First-principles data

Crystal, Symmetry, Functional, Result
ZnGa2SnP4, "I-42m, tetragonal", DFT-r2SCAN, density ρ 4.34 g/cc; formation energy with respect to competing phases 7 meV/atom; E_coh 3.39 eV/atom
CaThV2O8, "I-4, tetragonal", r2SCAN+U, density ρ 5.50 g/cc; formation energy with respect to competing phases 26 meV/atom
Ag3Br, "I4/mmm, tetragonal", rev-vdW-DF2, density ρ 7.70 g/cc; formation energy with respect to competing phases 66 meV/atom; density of states at the Fermi level 0.26 per eV per atom
Be2SiS4, "I-4, tetragonal", r2SCAN+rVV10, density ρ 2.47 g/cc; formation energy with respect to competing phases 44 meV/atom; E_coh 4.54 eV/atom
K2CuInSb2, Ibam, r2SCAN+rVV10, density ρ 4.73 g/cc; formation energy with respect to competing phases 74 meV/atom; E_coh 2.74 eV/atom; density of states at the Fermi level 0.18 per eV per atom
PbSe4, "P2_12_12_1, orthorhombic", r2SCAN+rVV10, density ρ 6.14 g/cc; formation energy with respect to competing phases 28 meV/atom; E_coh 3.02 eV/atom
PbBrF, P4/nmm, DFT-r2SCAN, density ρ 7.52 g/cc; formation energy with respect to competing phases -34 meV/atom; E_coh 3.54 eV/atom
Sc2Ga3HO6F, P2/m, DFT-r2SCAN, density ρ 3.56 g/cc; formation energy with respect to competing phases 50 meV/atom; E_coh 5.41 eV/atom